Simulation summary

According to PBE, SbFeO₃ (R3c) has a lattice parameter a of 5.669 angstrom, a lattice parameter c of 14.42 angstrom, a calculated density of 5.599 g/cc and an average nearest-neighbor distance ⟨dNN⟩ of 1.953 angstrom.

At the PBE level, BiNaSSe (I4₁md) shows a lattice parameter a of 5.821 angstrom, a lattice parameter c of 12.06 angstrom, a calculated density of 5.576 g/cc, an average nearest-neighbor distance ⟨dNN⟩ of 2.860 angstrom, a minimum first-shell distance around S of 2.809 angstrom and a longest center-to-vertex distance in the S coordination polyhedron of 3.035 angstrom.

At the PBEsol level, TaVN2 (Imm2) shows a V/N of 10 Å^3/atom.

According to PBE+D3(BJ), NbWSe2Te2 (P3m1) (-2% biaxial strain in the (0001) plane) has a lattice parameter a of 3.381 angstrom, a lattice parameter c of 13.20 angstrom, a calculated density of 8.767 g/cc, an average nearest-neighbor distance ⟨dNN⟩ of 2.616 angstrom, a minimum first-shell distance around Nb of 2.565 angstrom and a longest center-to-vertex distance in the Nb coordination polyhedron of 2.768 angstrom.